Simulation summary

Crystal, Symmetry, Case, Method, Result
Co13Cr3, #38, -, PET-OMat-S (machine-learned potential), "polycrystalline shear modulus in the Voigt-Reuss-Hill approximation 107.8 GPa; Young's modulus E in the Hill approximation 258.1 GPa; Poisson's ratio (Hill) 0.197; polycrystalline P-wave velocity 5.678 km s⁻¹; speed of sound (shear waves, polycrystal) 3.489 km s⁻¹; θD^el 518.6 K"
RuPt5, #65, -, PET-OMat-S (machine-learned potential), "polycrystalline shear modulus in the Voigt-Reuss-Hill approximation 78.25 GPa; Young's modulus E in the Hill approximation 211.7 GPa; Poisson's ratio (Hill) 0.353; polycrystalline P-wave velocity 4.202 km s⁻¹; speed of sound (shear waves, polycrystal) 2.005 km s⁻¹; θD^el 270.4 K"
Hf2CSe, P63/mmc, -, PET-MAD-S 1.6 (machine-learned potential), polycrystalline shear modulus in the Voigt-Reuss-Hill approximation 120.6 GPa; Young's modulus E in the Hill approximation 287.0 GPa; C11 294.1 GPa; C12 69.43 GPa; C13 84.69 GPa; C33 324.0 GPa
Al2In2ScAs5, #160, -, PET-OMAD-S (machine-learned potential), polycrystalline shear modulus in the Voigt-Reuss-Hill approximation 11.32 GPa; Young's modulus E in the Hill approximation 31.94 GPa; C11 92.01 GPa; C12 44.74 GPa; C13 39.01 GPa; C33 107.5 GPa
ZnHg3Se2Te2, #160, constrained to the Cd3ZnSe2Te2 lattice, GGA-PBEsol, polycrystalline shear modulus in the Voigt-Reuss-Hill approximation 15.40 GPa; Young's modulus E in the Hill approximation 42.07 GPa; C11 76.69 GPa; C12 41.22 GPa; C13 37.49 GPa; C33 84.63 GPa
SnMgCSe, #38, -, MACE-MPA-0 (machine-learned potential), polycrystalline shear modulus in the Voigt-Reuss-Hill approximation 28.57 GPa; Young's modulus E in the Hill approximation 75.46 GPa; highest zone-center phonon frequency of the computed cell 562.6 1/cm; ΔE relative to the I212121 configuration 14.84 meV/atom; Poisson's ratio (Hill) 0.321; polycrystalline P-wave velocity 4.821 km s⁻¹
Mn4Co3Fe2, #12, -, SevenNet-0 (machine-learned potential), "polycrystalline shear modulus in the Voigt-Reuss-Hill approximation 84.92 GPa; Young's modulus E in the Hill approximation 224.1 GPa; Poisson's ratio (Hill) 0.319; polycrystalline P-wave velocity 6.010 km s⁻¹; speed of sound (shear waves, polycrystal) 3.096 km s⁻¹; θD^el 470.1 K"
Cd2Hg2ZnSe5, I-4m2, -, GGA-PBEsol, polycrystalline shear modulus in the Voigt-Reuss-Hill approximation 16.32 GPa; Young's modulus E in the Hill approximation 44.47 GPa; C11 80.09 GPa; C12 33.41 GPa; C13 47.96 GPa; C33 66.98 GPa
Zn2BaCs2S4, #12, constrained to the Cs2BaZn2Se4 lattice, GGA-PBEsol, "polycrystalline shear modulus in the Voigt-Reuss-Hill approximation 7.01 GPa; Young's modulus E in the Hill approximation 16.75 GPa; Poisson's ratio (Hill) 0.195; polycrystalline P-wave velocity 2.203 km s⁻¹; speed of sound (shear waves, polycrystal) 1.356 km s⁻¹"
Ag2SiS3, #36, -, PET-MAD-S 1.6 (machine-learned potential), "polycrystalline shear modulus in the Voigt-Reuss-Hill approximation 7.04 GPa; Young's modulus E in the Hill approximation 20.18 GPa; Poisson's ratio (Hill) 0.433; polycrystalline P-wave velocity 3.683 km s⁻¹; speed of sound (shear waves, polycrystal) 1.262 km s⁻¹; θD^el 154.1 K"
indium monosulfide (InS), #164, -, r2SCAN+D3(BJ), polycrystalline shear modulus in the Voigt-Reuss-Hill approximation 16.98 GPa; Young's modulus E in the Hill approximation 42.77 GPa; C11 85.25 GPa; C12 26.47 GPa; C13 12.51 GPa
Rh2NiZr, #47, -, PET-OMat-S (machine-learned potential), "polycrystalline shear modulus in the Voigt-Reuss-Hill approximation 91.08 GPa; Young's modulus E in the Hill approximation 236.1 GPa; highest zone-center phonon frequency of the computed cell 222.0 1/cm; Poisson's ratio (Hill) 0.296; polycrystalline P-wave velocity 5.602 km s⁻¹; speed of sound (shear waves, polycrystal) 3.015 km s⁻¹"
Ni7PtCoPd3, #25, -, PET-OMat-S (machine-learned potential), "polycrystalline shear modulus in the Voigt-Reuss-Hill approximation 80.88 GPa; Young's modulus E in the Hill approximation 211.8 GPa; Poisson's ratio (Hill) 0.309; polycrystalline P-wave velocity 5.173 km s⁻¹; speed of sound (shear waves, polycrystal) 2.719 km s⁻¹; θD^el 390.6 K"
Pb2Ta2O7, Fd-3m, on the lattice of Ca2Ta2O7, GGA-PBEsol, polycrystalline shear modulus in the Voigt-Reuss-Hill approximation 93.79 GPa; Young's modulus E in the Hill approximation 246.7 GPa; C11 320.5 GPa; C12 173.8 GPa; C44 110.6 GPa
Al2Zn2Ti2Hf, #12, -, SevenNet-0 (machine-learned potential), polycrystalline shear modulus in the Voigt-Reuss-Hill approximation 23.62 GPa; Young's modulus E in the Hill approximation 65.84 GPa; highest zone-center phonon frequency of the computed cell 309.6 1/cm; ΔE relative to the Cmmm configuration -4.055 meV/atom; Poisson's ratio (Hill) 0.394; polycrystalline P-wave velocity 4.505 km s⁻¹
CdZn3S2Se2, Cmm2, -, MACE-MPA-0 (machine-learned potential), "polycrystalline shear modulus in the Voigt-Reuss-Hill approximation 24.36 GPa; Young's modulus E in the Hill approximation 63.99 GPa; Poisson's ratio (Hill) 0.313; polycrystalline P-wave velocity 4.362 km s⁻¹; speed of sound (shear waves, polycrystal) 2.274 km s⁻¹; θD^el 264.9 K"